Within vdW-DF-cx, a substitutional Bi impurity (11-fold site) in Ti (titanium) (#191) (1/36 substitution) (remark: doubtful: it includes the strain energy of another functional's geometry) is found to have an energy of substitution of 0.29 eV.
Within HSE06, the (110) face of SnVTi2 (#123) (4.7 Å thick film) (remark: doubtful: it includes the strain energy of another functional's geometry) is found to have a surface energy σ of 1.16 J/m^2.